1. gas-phase dissociative ionization e⁻ + Ru(chd)(CO) → Ru(chd)⁺ + CO + 2 e⁻, chd: 1,3-cyclohexadiene: PBE0-D3(BJ)//ωB97X-D3(BJ) (remark: not checked against measurements) minimum energy thermochemically required for the reaction at 0 K 8.50 eV
2. fcc Au Σ11[1$\bar{1}$0](113) STGB: r2SCAN + Landauer transport (remark: this method missed its lab check) resistance-area product 0.0673 fΩ m², average reflection probability R 5.58 %, Landauer conductance per unit cross-sectional area 0.8286 ×10¹⁵ S/m²